| Compound | Symmetry | Method | ωp [eV] | rms electron group velocity at EF [×10⁵ m/s] | ρλ [×10⁻¹⁶ Ω m²] | Smallest principal plasma frequency [eV] | Maximum plasma energy ħω_p [eV] | Figure of merit ρλ along the optimal transport axis [×10⁻¹⁶ Ω m²] |
|---|---|---|---|---|---|---|---|---|
| monoclinic intermetallic CaY2Cu4Ga2 | C2/m | DFT-r2SCAN | 3.58 | 4.23 | 17.6 | 2.61 | 4.35 | 12.9 |
| tetragonal lanthanum indium fluoride (La2InF2) | I4/mmm | DFT-r2SCAN | 2.79 | 4.08 | 29.4 | 1.12 | 3.33 | 21.9 |
| orthorhombic iron rhodium germanide (Fe2Rh5Ge) | Pbam | DFT-r2SCAN | 3.05 | 3.52 | 20.4 | 2.84 | 3.35 | 17.1 |
| monoclinic intermetallic Mg3Pd4Al7 | C2/m | DFT-r2SCAN | 4.85 | 6.86 | 15.9 | 3.80 | 6.03 | 11.0 |
| orthorhombic intermetallic Y2MgNi2 | Immm | DFT-r2SCAN | 3.90 | 4.14 | 14.2 | 3.05 | 5.09 | 8.96 |
| SrCaSnN | Cmcm | DFT-r2SCAN | 3.71 | 9.05 | 36.4 | 0.54 | 6.02 | 14.8 |
| tetragonal intermetallic Mg5Ag4Bi | P4/mmm | DFT-r2SCAN | 6.40 | 10.5 | 13.5 | 5.35 | 6.87 | 11.9 |
| Er2Al | Pnma | DFT-r2SCAN | 2.61 | 3.10 | 23.2 | 2.28 | 2.85 | 20.5 |
| tetragonal calcium palladium phosphide (CaPd2P2) | P4/mmm | DFT-r2SCAN | 4.68 | 6.67 | 16.5 | 4.43 | 5.13 | 13.7 |
| trigonal dichromium carbide | P-3m1 | DFT-r2SCAN | 3.88 | 2.80 | 9.90 | 3.53 | 4.05 | 9.06 |
| orthorhombic intermetallic ScPd5 | Cmmm | DFT-r2SCAN | 4.60 | 4.42 | 11.7 | 4.20 | 4.94 | 10.7 |
| monoclinic intermetallic Y2PtSn | P2_1/m | DFT-r2SCAN | 2.40 | 4.81 | 43.9 | 1.24 | 2.93 | 29.0 |